1. AgAuAl2O4 (space group C2/m): AM05 (remark: doubtful: it includes the strain energy of another functional's geometry) mixing energy relative to AgAlO2 and AuAlO2 in the P63/mmc structure -12.53 meV/atom